When GeSiC (No. 44) is calculated with rMS-RPBEl, the volume per atom is 14.4 Å³ per atom.
When V6CuAu (Pm-3) is calculated with r²SCAN+rVV10, the volume per atom is 13.4 Å³ per atom.